| Compound | Symmetry | Case | Method | Remark | Result | measured |
|---|---|---|---|---|---|---|
| BeF2 | P6222 | Au substituting for Be, 1 in 9 | HSE06@PBE | doubtful | calculated widest gap near the Fermi level 2.934 eV | - |
| hcp Rh(10-11) slab | - | 12.3 Å slab | optB88-vdW | - | work function 5.39 eV | Rh (Fm-3m): work function = 4.65 eV |
| Bi2Te3 | R-3m | 2D sheet, 3-layer-thick film | PBE+D3(BJ) | - | electron affinity 4.45 eV | Bi2Te3 (R-3m): electron affinity = 5.2 eV |
| W2Mo3S3Se7 | Cm | 2D sheet, layer count 1 | optB88-vdW | doubtful | electron affinity 4.10 eV | - |
| ordered Sb2Se0.5Te2.5 | P-1 | point defect Sb_i⁰, 30-atom host supercell, chemical potentials taken from the elemental phases | r2SCAN+D3(BJ) | doubtful | formation energy 2.23 eV | - |
| Si4C3Ge | Amm2 | point defect B_C (site 1 of 2), 8.33% B substitution | r²SCAN | - | lattice constant a 3.201 Å; lattice constant b 6.699 Å; lattice constant c 9.523 Å; mean distance from the doped site to its 4 nearest neighbours 2.005 Å; change in volume per atom 1.258 % | - |
| NaGe3P3 | Pmc21 | point defect S_P (site 1 of 3), on 1 of 12 sublattice sites | PBE | - | substitution energy 0.46 eV | - |
| In2CN(11-20) slab | R-3m | 10.0 Å slab | PET-OMAD-S (machine-learned potential) | - | surface energy 1.34 J/m² | - |